DFT results

According to r2SCAN + one-dimensional multiphonon theory with HSE06 coupling, Nb substituting for Si in beta-trisilicon tetranitride (spin state with total moment 0 μB for defect charge +1 and 1 μB for defect charge 0) (remark: other routes probably dominate; such values missed their lab check badly, and real capture can be far faster) has a direct multiphonon capture cross-section at 300 K (electron capture at charge +1) of 3.1e-24 cm² and a direct multiphonon capture cross-section at 300 K (hole capture at charge 0) of 1.8e-20 cm². At the ωB97M-V//ωB97X-D3(BJ) level, the gas-phase dissociative ionization e⁻ + VO(NH2) → VO⁺ + NH2 + 2 e⁻ (remark: not checked against measurements) shows a thermochemical threshold energy at 0 K of 10.63 eV. At the LAK level, interstitial O in a stack of amorphous HfO2 between W(110) electrodes with 6.2 more O per nm² (8.5 Å from the outermost electrode plane at interface 1, in a-HfO2, 8.8×10¹³ cm⁻²) (remark: one site in one model; includes a wider rearrangement of the stack; a lone defect's would differ; only one void was searched; not checked against measurements) shows a formation energy at the electrode's Fermi level (against O2 molecules) of -3.49 eV. At the HSE06 (partly with r2SCAN force constants) + T-matrix and Boltzmann transport level, interstitial Ti in C in Fd-3m (neutral, 1e20 defects/cm³, 300 K, relaxation-time approximation) (remark: the same calculation in r2SCAN missed its lab check; from a small supercell, whose images affect the defect strongly) shows a phonon frequency (below which 50% of the heat is carried) of 3.8 THz and a phonon mean free path (below which 50% of the heat is carried) of 2800 nm. According to r2SCAN + spin-orbit coupling, B2 InY in Pm-3m (relaxed using the r2SCAN functional) has a product ρλ of resistivity and mean free path (constant mean free path) of 22.6 ×10⁻¹⁶ Ω m². According to RPBE-D3//r2SCAN+rVV10, CF4 on the bare p(2×2)-reconstructed Ge(100) surface with buckled dimers (coverage 0.78 × 10¹⁴ cm⁻², molecular state) (remark: the same calculation in r2SCAN+rVV10 missed its lab check) has an adsorption energy (negative if bound) of -0.10 eV. According to ωB97M-V without VV10//ωB97X-D3(BJ), gaseous CoCp(N2) (name: (cyclopentadienyl)(dinitrogen)cobalt) (remark: not checked against measurements) has a mean static electronic polarizability of 14.7 Å³. At the r2SCAN level, a Ga atom (bonded to 4 O; 3.03 Å from the defect) at interstitial H (charge +1; as a hydroxyl; nearest metals Ga at 2.6 Å, In at 2.6 Å, Ga at 2.7 Å, In at 2.8 Å and In at 3.0 Å) in non-crystalline In–Ga–Zn oxide with [In]:[Ga]:[Zn] = 2:3:1 (remark: not checked against measurements; a learned potential made the glass; without the cell's charged background, about 0.2 eV higher per unit of positive charge; with the core hole its sign may differ) shows an initial-state Ga 1s binding-energy shift (relative to its element's mean in the defect-free film) of 0.21 eV and an initial-state Ga 1s binding-energy shift (relative to the same atom without the defect) of -0.05 eV. According to r2SCAN, As substituting for Ga in zinc blende gallium monophosphide (in the q = +2 charge state) has an on-site force constant of As (in any direction) of 12.6 eV/Å². According to r2SCAN+rVV10, cadmium-doped ZnO, hexagonal BN-like polymorph with planarity enforced, 16.7% cation-site doping (stress-free, Zn40Cd8O48 SQS supercell, one configuration) (remark: not checked against measurements) has an energy relative to the wurtzite phase of 102.0 meV per formula unit. According to optB88-vdW//rev-vdW-DF2, the surface reaction CH3CH2CH_ads → CH3CH2C_ads + H_ads on single-crystal Ru(0001) (remark: not checked against measurements) has a reaction energy (each species adsorbed separately) of -0.71 eV. At the DD-r2SCAN level, an O vacancy in cuprite dicopper oxide (minimum-energy configuration at every charge state) (remark: not checked against measurements) shows a relaxation volume (charge 0) of -18.9 Å³, a slope of the formation energy with tensile biaxial strain in the (001) plane (charge 0) of 37 meV/% and a slope of the formation energy with tensile strain under uniaxial stress along [110] (charge 0) of 11 meV/%. At the ωB97M-V/SMD//B3LYP-D4 level, the transition state in the aqueous cleavage of the Ge-H bond of GeH(GeH3)2-H (a cluster model of germanium) by F⁻ (4 further explicit waters, etchant at 1 mol/L, direct path with no adduct; at this point: Ge-F forms, Ge-H breaks and H transfer) shows a Ge-H Wiberg bond order (bond to the leaving group) of 0.22, an intrinsic atomic orbital charge on the central Ge of 0.52 e, an intrinsic atomic orbital charge on the leaving H of -0.25 e and a Ge-F Wiberg bond order (forming bond) of 0.44. According to transition-state theory on r2SCAN+rVV10, the reaction Si-N + H2O → Si-OH + H-N of one molecule with one Si-N bond in hydrogenated amorphous silicon carbonitride (SiCN:H) with 21% H (modelled as Si46N32C26H28) (at one 1.79 Å bond picked for a low transition state and for a low product, with the attacked Si bonded to 1 H and 3 N, and the leaving N to 3 Si at angles of 89° and 120° to the bond) (remark: not checked against measurements; the glass is a bond-switching model; this glass's gap and easiest reactions may be those of defects; the highest of 2 saddles; no tunnelling or back reaction) has a log10 of the rate constant in s⁻¹ (once the molecule is beside the bond, 400 °C) of 3.8, a log10 of the rate per bond in s⁻¹ (in equilibrium with the gas at 1 bar, 400 °C) of 1.9, a log10 of the rate constant in s⁻¹ (once the molecule is beside the bond, 900 °C) of 7.0 and a log10 of the rate per bond in s⁻¹ (in equilibrium with the gas at 1 bar, 900 °C) of 3.3. According to RPBE on r2SCAN geometries, vacancy-mediated migration of Ti in cubic nickel monoaluminide in Pm-3m (replacing aluminum, with an aluminum-site vacancy as its partner) (remark: not checked against measurements) has a solute-vacancy binding energy (positive if they attract) of 0.13 eV. At the HSE06 level, Nb on Zr's site in monoclinic ZrO2 in P21/c (remark: this method missed its lab check on levels) shows an emission width at 300 K (hole capture at charge 0) of 0.67 eV.